Calculated properties

Task: estimate the GGA-PBEsol result for a (001) slab of Ti2Co7 (approximately 12 Å thick, with Ni on the outermost Co sites).
Answer: net magnetic moment μ 0.61 μB/atom

Task: estimate the GGA-PBEsol result for a (11-20) slab of Pt7Ni2 (approximately 7 Å thick, {211} in cubic notation, with iridium replacing the outermost platinum).
Answer: net magnetic moment μ 0.23 μB/atom

Task: estimate the r2SCAN+rVV10 result for NbCr2Se2S4 (Cm).
Answer: net magnetic moment μ 0.57 μB/atom

Task: estimate the HSE result for a (0001) slab of CoNi3Cu2 (approximately 12 Å thick, with Pt on the outermost Ni sites) (remark: doubtful: the run may have ended in a false, metastable or unconverged electronic or spin state).
Answer: net magnetic moment μ 0.59 μB/atom